DFT results

TiHf2C2N (I4mm, tetragonal), Mo-for-Hf substitution (next to 2 C and 4 N), 1 in 10
functional: SCAN
density of states within about 0.4 eV of the Fermi level: 0.196 states/eV per atom